Calculated properties

crystal, case, method, remark, initial-state O 1s binding energy relative to the average for oxygen in the defect-free film [eV], change in the atom's initial-state O 1s binding energy on introducing the defect [eV]
low-density a-InGaZnO4 (ρ = 5.53 g/cm³), "O atom (bonded to 2 In and 1 Zn; 3.00 Å from the defect) at an O vacancy holding two H (charge 0; as two H on metals; the missing O was bonded to 2 In and 1 Zn; nearest metals In at 2.0 Å, Zn at 2.1 Å, In at 2.1 Å, Zn at 3.6 Å and Zn at 3.6 Å)", r2SCAN, not checked against measurements; a learned potential made the glass; with the core hole its sign may differ, -0.27, 0.14
amorphous In-Ga-Zn-O (In:Ga:Zn = 4:2:3), "O atom (bonded to 3 In and 1 Ga; 3.19 Å from the defect) at an O vacancy (charge 0; the missing O was bonded to 2 In and 1 Ga; nearest metals Ga at 1.4 Å, In at 1.8 Å, In at 2.3 Å, Zn at 2.7 Å and Zn at 3.4 Å)", r2SCAN, not checked against measurements; a learned potential made the glass; with the core hole its sign may differ, 0.57, -0.24
amorphous In-Ga-Zn-O (In:Ga:Zn = 2:1:3), "O atom (bonded to 2 In, 1 Ga and 1 Zn; 2.76 Å from the defect) at interstitial H (charge -1; as H on metal; nearest metals In at 1.7 Å, Ga at 2.6 Å, Zn at 2.7 Å, Ga at 2.8 Å and Zn at 3.1 Å)", r2SCAN, "not checked against measurements; a learned potential made the glass; usually not the lowest form at this charge; includes a lasting rearrangement of the glass; without the cell's charged background, about 0.2 eV higher per unit of positive charge; with the core hole its sign may differ", 0.40, -0.04
amorphous In-Ga-Zn-O (In:Ga:Zn = 2:1:1), "O atom (bonded to 2 In and 2 Zn; 2.76 Å from the defect) at an O vacancy (charge +2; the missing O was bonded to 2 In, 1 Ga and 1 Zn; nearest metals Zn at 2.2 Å, Ga at 2.4 Å, In at 2.4 Å, In at 2.6 Å and Zn at 3.5 Å)", r2SCAN, "not checked against measurements; a learned potential made the glass; without the cell's charged background, about 0.2 eV higher per unit of positive charge; with the core hole its sign may differ", 0.22, 0.49
amorphous In-Ga-Zn-O (In:Ga:Zn = 4:1:1), "O atom (neighbours In at 2.06 Å (which has 5 O), In at 2.11 Å (5 O), In at 2.12 Å (5 O); 2.57 Å from the defect) at an O vacancy holding one H (charge +1; as H on metal; the missing O was bonded to 2 In and 2 Ga; nearest metals Ga at 1.8 Å, Ga at 2.0 Å, In at 2.3 Å, In at 2.4 Å and Ga at 3.4 Å)", r2SCAN, "not checked against measurements; a learned potential made the glass; without the cell's charged background, about 0.2 eV higher per unit of positive charge; with the core hole its sign may differ", 0.25, 0.48
amorphous In-Ga-Zn-O (In:Ga:Zn = 1:3:2), "O atom (neighbours Ga at 1.91 Å (which has 5 O), Zn at 1.94 Å (4 O), Zn at 2.07 Å (4 O), Zn at 2.22 Å (4 O); 3.93 Å from the defect) at an O vacancy (charge 0; the missing O was bonded to 3 In and 1 Ga; nearest metals Ga at 1.7 Å, In at 2.2 Å, In at 2.5 Å, In at 2.6 Å and Zn at 3.1 Å)", r2SCAN, not checked against measurements; a learned potential made the glass; with the core hole its sign may differ, 0.33, 0.52
amorphous In-Ga-Zn-O (In:Ga:Zn = 3:1:2), "O atom (bonded to 3 In; to 2 In and 1 Zn without the defect; 2.41 Å from the defect) at an O vacancy (charge +2; the missing O was bonded to 4 In; nearest metals In at 2.0 Å, In at 2.3 Å, In at 2.4 Å, In at 2.4 Å and Ga at 3.3 Å)", r2SCAN, "not checked against measurements; a learned potential made the glass; includes a lasting rearrangement of the glass; without the cell's charged background, about 0.2 eV higher per unit of positive charge; with the core hole its sign may differ", 0.34, 0.23
amorphous In-Ga-Zn-O (In:Ga:Zn = 3:1:1), "O atom (bonded to 1 In and 3 Zn; 3.60 Å from the defect) at an O vacancy holding one H (charge -1; as H on metal; the missing O was bonded to 2 In and 2 Zn; nearest metals Ga at 1.6 Å, In at 1.6 Å, Zn at 2.1 Å, Ga at 3.2 Å and Zn at 3.4 Å)", r2SCAN, "not checked against measurements; a learned potential made the glass; it may ionize in a larger cell; metals trap two of the electrons, and in HSE06 such forms are almost never as stable as charge +1; without the cell's charged background, about 0.2 eV higher per unit of positive charge; with the core hole its sign may differ", -0.09, -0.10